Calculated properties

Task: estimate the HSEsol result for Ga$_6$P$_3$SbAs$_2$ (Cm).
Answer: calculated E$_g$ 1.02 eV

Q: What does HSE06 give for BeCu2SnTe4 (I-4) (-1.6% uniaxial strain along [100])?
A: The calculated E$_g$ is 0.82 eV.

Task: estimate the HSE06 result for ordered CaIn$_{0.5}$Ga$_{0.5}$N (P4mm) (at 9 gigapascals).
Answer: calculated E$_g$ 0.00 eV

Task: estimate the MS2 result for CaRuCdH$_6$ (Cm).
Answer: calculated E$_g$ 3.27 eV

Q: What does HSE12+SOC give for BaMgGe (P4/nmm)?
A: The calculated E$_g$ is 0.00 eV.

Task: estimate the LDA result for In$_3$Al$_2$N$_3$As$_2$ (R3m) (at 1.5 gigapascals).
Answer: calculated E$_g$ 0.00 eV

Q: What does HSE06 give for BaAuO$_2$ (P6$_3$/mmc) ([0001]–[11$\bar{2}$0] shear strain: +1.12%)?
A: The calculated E$_g$ is 0.00 eV.

Task: estimate the HSE06 result for AgGeSb (P6$_3$mc) (fixed NaGeSb cell).
Answer: calculated E$_g$ 0.00 eV